First-principles data

* W_2 on F-terminated TiN(111), F filling every site of the next N layer, energetically best mounded or standing shape: r2SCAN+rVV10 (remark: an idealized termination) shortest intracluster W–W distance 2.11 Å, closest contact with a surface F atom 2.42 Å, cluster charge by Bader (QTAIM) partitioning 0.36 e, cluster-projected net spin moment, Hirshfeld scheme 0.5 μ_B, binding energy of the cluster to the surface, relative to the free cluster in the same frozen geometry (positive if bound) 0.49 eV
* a-InGaZnO (In:Ga:Zn = 3:1:2), O atom (bonded to 3 In and 1 Zn at 1.99 to 2.31 Å), melt-quench model no. 7, without defects: HSE06 on r2SCAN geometries (remark: such values missed their lab check; a learned potential made the glass) ¹⁷O NMR quadrupolar coupling parameter C_Q 2.78 MHz
* bare Ir(111), C atom (bonded to 2 F, and to 2 Ir of the surface) of intact adsorbed CF2, coverage 0.98 per nm²: r2SCAN+rVV10 distance from C to its nearest bonded F neighbour 1.35 Å, longest C–F bond length 1.36 Å, d(C–Ir_surf) 2.06 Å, z coordinate relative to the highest non-hydrogen atom of the slab without adsorbate 1.7 Å
* gas-phase reaction Sn(dmae)2 → Sn(dmae) + dmae, dmae: 2-dimethylaminoethoxo: ωB97M-V//PBE0-D3(BJ) (remark: not checked against measurements) BDE at 298 K 394.9 kJ mol⁻¹, reaction Gibbs energy, ΔrG, at T = 298 K and p = 1 bar 328 kJ mol⁻¹, reaction Gibbs energy, ΔrG, at T = 500 K and p = 1 bar 281 kJ mol⁻¹, reaction Gibbs energy, ΔrG, at T = 700 K and p = 1 bar 235 kJ mol⁻¹
* gas-phase elimination of atomic oxygen from MoOF2⁺ yielding MoF2⁺: ωB97M-V//ωB97X-D3(BJ) (remark: not checked against measurements; unsure, as CCSD(T) disagrees) 0 K dissociation energy 5.70 eV
* a-InGaZnO (In:Ga:Zn = 5:1:6), O atom (bonded to 2 In, 1 Ga and 1 Zn; 3.85 Å from the defect) at interstitial H (charge -1; as a hydroxyl; nearest metals Zn at 2.1 Å, In at 2.4 Å, Zn at 2.5 Å, Zn at 2.6 Å and Zn at 2.9 Å): HSE06 on r2SCAN geometries (remark: such values missed their lab check; a learned potential made the glass; the structure isn't a minimum in HSE06; it may ionize in a larger cell; metals trap two of the electrons, and in HSE06 such forms are almost never as stable as charge +1; includes a lasting rearrangement of the glass) ¹⁷O NMR quadrupolar coupling parameter C_Q -3.01 MHz
* β-silicon nitride, defect pair of an interstitial H atom and a vacant N site, charge +1, spin 1/2, on the N site with 3 Si at a mean 1.73 Å, about Cs symmetry, nucleus: N with 3 Si at 1.70 to 1.73 Å, 4.67 Å from the atom with the most spin: DD-PBE0 on HSE06 geometries (remark: this charge is never the stable one) a_iso(¹⁴N) 11.5 MHz, dipolar hyperfine coupling T of ¹⁴N (A∥ = A_iso + 2T) 1.83 MHz, CQ(¹⁴N) -2.09 MHz, atomic spin population (Voronoi partitioning) 0.034 electrons
* α-quartz germania, vacant O site, charge state +2: r²SCAN Bader charge of one O atom 3.1 Å from the defect center (higher value of the 2 types at that distance) -1.21 e, QTAIM charge of a single O atom 3.2 Å away from the defect centre -1.26 e, QTAIM charge of a single O atom 3.5 Å away from the defect centre -1.25 e, QTAIM charge of a single O atom 3.7 Å away from the defect centre -1.25 e, QTAIM charge of a single Ge atom 3.9 Å away from the defect centre 2.47 e, QTAIM charge of a single Ge atom 4.3 Å away from the defect centre 2.52 e
* zinc-blende SiGe in F-43m, Ta on Si's site, an ordered alloy, charge +1, atom: Ge with 3 Si at 2.46 to 3.11 Å, 1 Ta at 2.64 Å and 1 Ge at 2.75 Å, 1.7 Å from the defect: r2SCAN ΔSCF (remark: such values missed their lab check; one k-point can split like atoms by about 0.3 eV) ΔBE(Ge 2p) vs. defect-free bulk -0.10 eV, Ge 2p BE shift due to initial-state effects, relative to the perfect lattice 0.02 eV, core-hole screening component of the germanium 2p XPS chemical shift vs. the defect-free crystal -0.12 eV
* InGaZnO4 in the amorphous state, Ga atom (with a share of the trapped electrons; neighbours O at 1.92, 1.93, 1.95 and 2.02 Å; nearest metal Zn at 3.07 Å; 1.85 Å from the defect) at an O vacancy (charge 0; the missing O was bonded to 3 In and 1 Ga; nearest metals Ga at 1.8 Å, In at 2.0 Å, In at 2.3 Å, In at 2.6 Å and Ga at 3.6 Å): HSE06 on r2SCAN geometries (remark: such values missed their lab check; a learned potential made the glass; it may ionize in a larger cell; the sign means little, as η is near 1) quadrupole interaction constant C_Q of the ⁷¹Ga nucleus 14.9 MHz, η (EFG) 0.88
* gallium nitride (GaN), vacant N site, charge 0, spin 1/2, about Cs symmetry, nucleus: N with 4 Ga at 1.94 to 1.95 Å, 3.82 Å from the atom with the most spin, mean of 2 alike: DD-PBE0 on HSE06 geometries (remark: the sign means little, as η is near 1) CQ(¹⁴N) 0.30 MHz
* gas-phase ion-pair dissociation e⁻ + YOCl → YCl⁺ + O⁻ + e⁻: CCSD(T)//ωB97X-D3(BJ) (remark: not checked against measurements) thermodynamic threshold energy at 0 K 11.76 eV
* non-crystalline SiBCN with 8 atom % H (represented by Si28B24N54C8H10), one CH4 molecule: r2SCAN on r2SCAN+rVV10 geometries (remark: not checked against measurements; the glass is a bond-switching model; for the intact gas, which may also react with the glass; in some cells counted from a lower form of the glass) ΔE_sol (free gas → lowest-energy site, negative if exothermic, median over 5 cells) -0.10 eV
* SiF3I adsorbate on NbSi2(10-12), Si-terminated: detailed balance with unit sticking on rev-vdW-DF2 (remark: this method missed its lab check on binding energies) common logarithm of the desorption rate coefficient k_des in s⁻¹ at 200 °C 13.0, common logarithm of the desorption rate coefficient k_des in s⁻¹ at 300 °C 13.4, common logarithm of the desorption rate coefficient k_des in s⁻¹ at 400 °C 13.7
* gallium arsenide (GaAs), interstitial W atom: DD-RSH-CAM (remark: a lower state may be missing; spin-orbit coupling matters here, and is left out; less sure for a partly filled d or f shell; this method missed its lab check) (2+/+) double donor level above the valence band 0.49 eV, (2+/+) double donor level below the conduction band 1.08 eV, (+/0) donor level above the valence band 0.91 eV, (+/0) donor level below the conduction band 0.66 eV
* a-Al2O3 slab with 7.2 surface OH per nm², reaction C5HF6O2* + H* → Hhfac at a full inhibitor layer of hexafluoroacetylacetone (enol) (bound by Hhfac + OH* → C5HO2F6* + H2O; 2.7 per nm²), 1.11 nm² supercell: ωB97M-V//r2SCAN+rVV10 (remark: r2SCAN+rVV10 missed its lab check on layers' densities and losses; one patch of a glass that a learned potential made; the slab has a lower form) activation energy Ea 1.19 eV, energy of reaction to the adsorbed products 1.07 eV, reaction energy including product desorption 2.05 eV, E_des of the gaseous product 0.98 eV